DFT results

Formula  Symmetry  Functional  Result
Pd2CuAl  I4/mmm  r2SCAN  resistivity × MFP, worst axis 14.3 ×10⁻¹⁶ Ω m²
Sc2Ni17  #166  r2SCAN  resistivity × MFP, worst axis 14.2 ×10⁻¹⁶ Ω m²; current spin polarization 49 %
Y2Cu7Al12  #147  r2SCAN  resistivity × MFP, worst axis 25.2 ×10⁻¹⁶ Ω m²
Y3Rh2Si3  Cmcm  r2SCAN  resistivity × MFP, worst axis 39.5 ×10⁻¹⁶ Ω m²
NiPt  #139  r2SCAN  resistivity × MFP, worst axis 9.56 ×10⁻¹⁶ Ω m²; current spin polarization -2 %
Ti5Nb5Ge6  #38  r2SCAN  resistivity × MFP, worst axis 40.8 ×10⁻¹⁶ Ω m²
NbIr4Al5  #123  r2SCAN  resistivity × MFP, worst axis 25.2 ×10⁻¹⁶ Ω m²
TaNb2Zn  P4/mmm  r2SCAN  resistivity × MFP, worst axis 12.2 ×10⁻¹⁶ Ω m²
SmNiSb2  #129  r2SCAN  resistivity × MFP, worst axis 39.5 ×10⁻¹⁶ Ω m²
CaZnSi2  Cmcm  r2SCAN  resistivity × MFP, worst axis 78.4 ×10⁻¹⁶ Ω m²
Ni3Cu3Zn2B  P-62m  r2SCAN  resistivity × MFP, worst axis 13.0 ×10⁻¹⁶ Ω m²
NiPd6Cu2  Fmmm  r2SCAN  resistivity × MFP, worst axis 12.1 ×10⁻¹⁶ Ω m²; current spin polarization 24 %